formula & symmetry & system & method & result & expt. \\
\hline
alpha-GeTe & R3m & - & SCAN & computed band gap 0.43 eV & optical gap 0.8 eV (crystalline, approximate absorption edge, probably Burstein-shifted above the true gap) \\
C40 TaSi2 & P6422 & -0.75% biaxial strain in the (11-20) plane & MACE-MPA-0 (machine-learned potential) & energy relative to the unstrained cell 3.039 meV/atom; mean in-plane stress, positive in tension -4.571 GPa & - \\